According to r²SCAN, a single H substituting for one O in amorphous In–Ta oxide of composition In:Ta = 5:1 (mean across sites) (remark: a learned potential made the glass; not checked against measurements; leaves out levels buried in the valence band, so may be too shallow) has an EKS − E_CBM for the filled defect level, q = -1 of -0.66 eV.
According to HSE06 (relaxed in HSE06), interstitial H in amorphous Ga-Sn oxide (Ga:Sn = 1:1) (mean over sites) (remark: a learned potential made the glass; not checked against measurements; leaves out levels buried in the valence band, so may be too shallow; some of its traps are shallow in r2SCAN, and may ionise in a larger cell) has an occupied KS defect state energy referenced to the conduction-band minimum in the -1 charge state, as OH beside two trapped electrons of -1.07 eV.
At the DD-PBE0 level, oxygen vacancy in amorphous In–Sn–Zn–O (In:Sn:Zn = 1:1:1) (mean across sites) (remark: a learned potential made the glass; leaves out levels buried in the valence band, so may be too shallow; some of its traps are shallow in r2SCAN, and may ionise in a larger cell) shows an EKS − E_CBM for the filled defect level, q = 0 of -1.53 eV.